Computed values

compound  system  functional  remark  Ir-F distance (bond that the reaction breaks) [Å]  Ir-F Mayer bond order (bond that the reaction breaks)  Al-N distance (bond that the reaction breaks) [Å]  Al-N Mayer bond order (bond that the reaction breaks)  Ir-N distance (bond that the reaction forms) [Å]  Ir-N Mayer bond order (bond that the reaction forms)
the product complex of the gas-phase ligand exchange IrF6 + Al(N(CH3)2)3 → Ir(N(CH3)2)F5 + Al(N(CH3)2)2F  quartet  ωB97X-D3(BJ)  spin-contaminated  4.07  0.00  4.06  0.00  1.88  1.19